{"formula": "InGaZnO4 (amorphous)", "case": "Ga atom (bonded to 5 O; 3.94 Å from the defect) at interstitial H (charge +1; as a hydroxyl; nearest metals Zn at 2.3 Å, Zn at 2.4 Å, Zn at 2.5 Å, In at 2.5 Å and In at 2.7 Å)", "xc": "DFT-r2SCAN", "remark": "such values missed their lab check; a learned potential made the glass", "C_Q(⁷¹Ga) [MHz]": -18.0, "asymmetry parameter η of the electric field gradient tensor": 0.64}